First-principles data

Within HISS, tungsten at a substitutional site in diamond cubic silicon (Fd-3m) (net magnetization 2 μB (q = 0), 1 μB (q = -1)) (remark: such values missed their lab check) is found to have a relaxation energy in charge state 0, from the equilibrium geometry of charge state -1 of 0.06 eV, a Huang-Rhys parameter for charge state 0, from the relaxed geometry of charge state -1 of 1.6, an effective phonon energy ħΩ in charge state 0, along the 0/-1 configuration coordinate of 36 meV, a relaxation energy in charge state -1, from the equilibrium geometry of charge state 0 of 0.06 eV, a Huang-Rhys parameter for charge state -1, from the relaxed geometry of charge state 0 of 1.5 and an effective phonon energy ħΩ in charge state -1, along the 0/-1 configuration coordinate of 37 meV.
Within PBEsol ΔSCF on r²SCAN+rVV10 geometries, a surface O atom (bonded to 3 Ru, and to Ru of the adsorbate; 0.2 Å above the adsorbate-free surface's top heavy atom) beside the adsorbed product of the step RuCp2 → Ru(C5H5)* + C5H5* on Ru(0001)-(2×2) with 0.25 ML of O in hcp sites (adsorbed at a surface density of 0.99 × 10¹⁴ per cm²) (remark: its lab check passed, but had no case like this; the product may have lower forms) is found to have a BE(O 1s) relative to the Fermi edge with single-line experimental calibration of 531.26 eV.
a single platinum atom substituted into the copper lattice 1.2 Å beneath the (110) face was studied in r²SCAN+rVV10 on rescaled rev-vdW-DF2 geometries (remark: the same calculation in rev-vdW-DF2 missed its lab check on pure metals), where its reaction energy ΔE for host + Pt(s) → Pt-substituted host + Cu(s) equals -0.71 eV and its segregation energy ΔE_seg referenced to a like site 3.7 Å beneath the surface (negative values favour this site) equals -0.06 eV.
Within HSE06 at r²SCAN's lattice, Al on Zn's site in InGaZnO4 (P2/m) (Ga and Zn ordered in rows, charge +1, Cs symmetry, local vibrational mode: the highest of 2) (remark: its lab check passed, but had no case like this; may lie within the host's longitudinal optical band) is found to have a mode frequency (harmonic) of 732 cm⁻¹.
Within r²SCAN ΔSCF on r²SCAN+rVV10 geometries, an N atom (in C6H16HfN2; bonded to 2 C and Hf, and to Si of the surface) of reacted Hf(NEtMe)4 (split into C6H16HfN2 (on O and Si) and 2 × C3H8N (on Si)) on dehydrated amorphous SiO2 with strained, exposed Si sites and 1.4 free OH/nm² (adsorbed at a surface density of 0.69 × 10¹⁴ per cm²) (remark: not checked against measurements; one small patch, and a learned potential made the glass; the surface is metastable, as it has a lower form; other products may be lower) is found to have a binding-energy offset of the N 1s photoemission line from that of N bonded to one Hf and 2 C in Hf(NMeEt)4 gas of 1.75 eV, a ΔBE_initial-state(N 1s) vs. N bonded to 2 C and Hf in Hf(NEtMe)4(g) of 2.16 eV and a relaxation contribution to the N 1s chemical shift, referenced to N bonded to 2 C and one Hf in the free Hf(NEtMe)4 molecule of -0.41 eV.
Within r²SCAN+rVV10, the reaction [C6H5N]H* + MoOF4 → [C6H5N]MoOF3* + HF at a full inhibitor layer of aniline (bound by aniline → C6H6N* + ½ H2; 2.6 per nm²) on bare molybdenum(110) (supercell area of 1.54 nm²) is found to have a transition-state H–F distance (reacting atoms) of 1.01 Å, a transition-state Mo–N distance (reacting atoms) of 2.19 Å, a transition-state N–H distance (reacting atoms) of 1.51 Å and a transition-state Mo–F distance (reacting atoms) of 2.90 Å.
A C atom (in C6H17HfN2O; bonded to 3 H and C; one of 2 alike) of the adsorbed product of the step O-Hf(NEtMe)3* + H2O → O-Hf(NEtMe)2(OH)* + HNEtMe (earlier: Hf(NEtMe)4 binds at O-H and loses NEtMe as HNEtMe) on HfO2(-111) (monoclinic, hydroxylated, 2.3 terminal OH nm⁻² + 2.3 bridging OH nm⁻²) (adsorbed at a surface density of 0.76 × 10¹⁴ per cm²) was studied in r²SCAN on r²SCAN+rVV10 geometries (remark: the product may have lower forms), where its ground-state Bader charge of C equals -0.02 e, its C Bader charge (core-hole state, incl. hole charge) equals -1.09 e, its ΔN_Bader of the adsorbate (core-hole state minus ground state, overestimates charge transfer) equals 0.12 and its spread of the C 1s initial-state shifts across like atoms (highest minus lowest) equals 0.22 eV.
Within RPBE//r²SCAN+rVV10, the reaction O(surface) + F2(g) → 2 F(surface) + 1/2 O2(g) on initially bare (10-10) surface of wurtzite ZnO, with 1.5 nm⁻² O each replaced by 2 F (cell area 1.34 nm²) (remark: not checked against measurements) is found to have a mean ΔE_rxn from zero up to this coverage of -4.46 eV.
Within DD-PBE0 on HSE06 geometries, Ti on Si's site next to interstitial H in beta-Si3N4 (P63/m) (charge -2, spin 1/2, about Cs symmetry, nucleus: Si with 4 N at 1.69 to 1.76 Å, 3.28 Å from the atom with the most spin, mean of 2 alike) (remark: the isotropic part lacks core polarization) is found to have a ²⁹Si Fermi contact term of -28.1 MHz and an anisotropic ²⁹Si hyperfine constant b (A∥ = a + 2b) of -1.21 MHz.
Mg on Ga's site next to interstitial H in zinc-blende GaP (F-43m) (in its lowest form at each charge) was studied in DD-r²SCAN (remark: not checked against measurements), where its algebraically smallest eigenvalue of P_ij, the elastic dipole tensor, in the 0 charge state (positive if the crystal expands) equals 8.1 eV, its P_2 (q = 0), elastic dipole tensor eigenvalue with P_1 ≤ P_2 ≤ P_3 (positive for expansion) equals 9.0 eV and its maximum eigenvalue of the elastic dipole tensor P_ij for q = 0 (positive = expansive) equals 9.0 eV.
Within HSE06 hybrid DFT, a defect pair of interstitial hydrogen and a substitutional fluorine impurity at the oxygen site in m-zirconia (lowest formation energy configuration for each q) (remark: the pair may not be bound; it may have changed its form; not checked against measurements) is found to have a Fermi level above E_V at which the stable charge state changes between +2 and 0, with -2% biaxial strain in the (001) plane of 3.808 eV.
Within r²SCAN ΔSCF, a Ga atom (neighbours O at 1.84, 1.85, 1.85 and 1.95 Å; nearest metal In at 3.13 Å) in amorphous In-Ga oxide (In:Ga = 2:1) (defect-free, quenched sample 2) (remark: not checked against measurements; a learned potential made the glass) is found to have a Ga 2p binding energy relative to the average for gallium in the defect-free film of 0.06 eV.
AlCl3 adsorbed on bare Rh(111) (coverage 1.01 per nm², intact) was studied in vdW-DF2 (remark: the same calculation in r2SCAN+rVV10 missed its lab check; counts from the monomer, though the vapour can be largely dimers; at best metastable, as a reacted form is lower in r2SCAN+rVV10), where its ΔE_ads (negative means binding) equals -1.39 eV.
Within HSE06 on r²SCAN geometries, a Zn atom (bonded to 4 O; 3.95 Å from the defect) at an O vacancy holding one H (charge -1; as H on metal; the missing O was bonded to 1 In, 1 Ga and 1 Zn; nearest metals In at 2.2 Å, In at 2.6 Å, Ga at 3.3 Å, Zn at 3.6 Å and Ga at 3.8 Å) in In-Ga-Zn oxide (amorphous, 2:1:1 metal atomic ratio) (remark: such values missed their lab check; a learned potential made the glass; it may ionize in a larger cell; metals trap two of the electrons, and in HSE06 such forms are almost never as stable as charge +1; includes a lasting rearrangement of the glass) is found to have a ⁶⁷Zn C_Q of 28.7 MHz.